1. BiSb7Te12 [C2/m, #12]: r2SCAN + SOC (remark: The undoped crystal's own electrons and holes change the coefficient by 10 μV/K or more up to 10¹⁸ per cm³ at 300 K, up to 10¹⁹ at 600 K and up to 10²⁰ at 900 K, and the second set's often at heavier doping and lower temperature too. Those values hang on the gap, and on giving electrons and holes the same relaxation time. r2SCAN usually makes a gap too narrow. In the DFT code and without spin-orbit coupling, HSE06 gives these bands a gap of 0.48 eV) intrinsic electrical conductivity in the most conductive direction divided by the relaxation time at 300 K 0.31 ×10¹⁸ per Ω m s, intrinsic electrical conductivity in the most conductive direction divided by the relaxation time at 600 K 3.1 ×10¹⁸ per Ω m s, intrinsic electrical conductivity in the most conductive direction divided by the relaxation time at 900 K 7.7 ×10¹⁸ per Ω m s, second-largest eigenvalue of the σ/τ tensor at zero doping and 300 K 0.30 ×10¹⁸ per Ω m s, second-largest eigenvalue of the σ/τ tensor at zero doping and 600 K 3.0 ×10¹⁸ per Ω m s, second-largest eigenvalue of the σ/τ tensor at zero doping and 900 K 7.6 ×10¹⁸ per Ω m s